Computed values

| crystal | symmetry | case | functional | energy of the cheapest swap of Mn and Si [eV] |
|---|---|---|---|---|
| tetragonal MnGaSi | I4/mmm, #139 | elements: Mn and Si | r²SCAN | 2.00 |